DFT results

With DD-PBE0 on HSE06 geometries, we obtain for a Ru-on-Ga substitution in wurtzite gallium(III) nitride (P6_3mc) (charge +2, spin 1/2, about Cs symmetry, nucleus: Ga with 4 N at 1.92 to 2.02 Å, 3.24 Å from the atom with the most spin, mean of 2 alike) a nuclear quadrupole coupling constant (NQCC) of gallium-69 of 27.6 MHz and a Voronoi spin population of the atom of 0.003 electrons.